DFT results

formula & space group & system & theory & remark & result \\
\hline
orthorhombic Bi3Au2CuCa6 & Immm, no. 71 & - & HISS & doubtful: the k-points may have missed a band edge, or a crossing of bands & calculated energy band gap 0.17 eV \\
hexagonal GaNiPtHf & P-6m2, no. 187 & - & hybrid DFT (HSE06) & without LO-TO splitting & ω_max(Γ) 238 cm-1 \\
CdZn4S3Te2 & R3m & - & HISS & without LO-TO splitting & ω_max(Γ) 343 cm-1 \\
InSc & P4/mmm & - & DFT (r2SCAN) & - & calculated energy band gap 0.00 eV \\
orthorhombic GeTe2 & Fdd2, no. 43 & +3% biaxial strain in the (001) plane & DFT (r2SCAN) & - & cell volume per atom 39.6 Å3/atom \\
tetragonal Zn2ScLa & P4/mmm, no. 123 & - & BEEF-vdW & without LO-TO splitting & ω_max(Γ) 183 cm-1 \\
Ti3TaNb2W3Al3 & Cmm2 & - & HSE12s+SOC & - & calculated energy band gap 0.00 eV \\
hexagonal TlIn2RbSe4 & P-6m2, no. 187 & -1% biaxial strain in the (10-10) plane & DFT (PBEsol) & - & lowest zone-centre optic mode frequency (negative when imaginary) 35.23 cm-1 \\
orthorhombic CdSr2O3 & Immm, no. 71 & - & MN12-SX & - & calculated Eg (direct) 3.582 eV \\
LaCo2Ga2 & I4/mmm & - & DFT (PBEsol) & - & cell volume per atom 16.7 Å3/atom \\
triclinic Al2Be2Si2P5N & P1, no. 1 & -1.2% uniaxial strain along [100] & hybrid DFT (HSE06) & - & calculated energy band gap 1.60 eV \\
antifluorite Na2O & - & - & DFT (PBEsol) & - & direction-averaged lattice contribution to the thermal conductivity at room temperature 8.200 W/m-K; mean κ_lat of the monoisotopic crystal at room temperature 8.201 W/m-K \\